{"compound": "Si(111) surface covered with adsorbed hydrogen", "system": "reaction Si3H8(g) + H* → SiH3* + Si2H6(g) (exchange with a surface group; the molecule's Si atom gives one of its own H atoms to the leaving group, and takes the surface's) at a surface Si atom, slab model with a 1.15 nm² lateral cell", "method": "HSE06-D3(BJ)//r2SCAN+rVV10", "remark": "not checked against measurements; a higher saddle may lie on the way", "activation energy from the adsorbed state [eV]": 1.75, "transition state energy with respect to the isolated reactants [eV]": 1.28, "energy barrier of the reverse surface reaction, from adsorbed products [eV]": 2.00, "maximum uphill energy along the full pathway through desorption, from any state to any later one [eV]": 1.75}
{"compound": "amorphous SiO2 slab with an areal density of 4.1 OH per nm²", "system": "etch step (*O)2SiF2 + HF(g) → (*O)SiF3 + *OH (HF breaking the Si-O back bond, with a neighbouring group of the surface as the proton's relay), one Si at the site coordinated before the step to F at 1.58 and 1.58 Å and O at 1.59 and 1.61 Å, 1.45 nm² simulation cell", "method": "ωB97M-V//r2SCAN+rVV10", "remark": "r2SCAN+rVV10 missed its lab check on barriers; one patch of a glass that a learned potential made; one site of one small amorphous model; the surface is metastable, as it has a lower form", "activation energy from the adsorbed state [eV]": 2.59, "TS energy relative to separated reactants [eV]": 2.02}